* C₄H₇I₂NSe₂ (space group No. 9): HSE06 theoretical band gap 3.12 eV
* Ca1 Cd2 S3 (space group No. 12): LDA theoretical band gap 1.47 eV
* C3H9ISn (space group P21/m), at 4.5 GPa: LDA (remark: doubtful: the cells may differ in a second way, such as a distortion that only some of them made, so their differences needn't come from the stated change) theoretical band gap 2.77 eV
* Al5Sb3Se3 (space group Pmm2), +1.6% uniaxial strain along [010]: RS-DDH theoretical band gap 1.49 eV